Simulation summary

Q: What does r2SCAN give for orthorhombic CaPtSi$_{2}$ (space group Cmcm)?
A: The ρ is 6.51 g/cm3, the energy relative to the most stable decomposition products is 10 meV per atom, the cohesive energy E$_{c}$ is 5.13 eV per atom and the total DOS at the Fermi energy is 0.36 per eV per atom.

Task: estimate the r²SCAN+U result for tetragonal CuNiMnO$_{4}$ (space group P4$_{3}$22).
Answer: net magnetization 0.57 μB/atom